Calculated properties

hydroxylated (101) surface of α-cristobalite SiO2, 4.9 OH nm⁻², all single silanols, reaction O-H* + Hf(OEt)4 → O-Hf(OEt)3* + EtOH (first ligand exchange), 1.63 nm² slab cell by rev-vdW-DF2//r2SCAN+rVV10 (remark: not checked against measurements) → adsorption energy before reaction (negative if bound) -1.42 eV, reaction energy (from the separated reactants to the separated products) -1.08 eV, reaction energy (from the separated reactants to the separated products, at the best site found) -1.14 eV, reaction energy (from the separated reactants to the adsorbed products, before desorption) -1.92 eV, desorption energy of the gaseous product 0.84 eV
Si(110), with one H on each top Si atom, etch step (*Si)(*SiH)2Si(OH) + HF(g) → (*Si)(*SiH)SiF(OH) + *SiH2 (HF breaking the Si-Si chain bond), 1.25 nm² cell by r2SCAN+rVV10 (remark: not checked against measurements) → adsorption energy before reaction (negative if bound) -0.45 eV, reaction energy (from the separated reactants to the product) -0.27 eV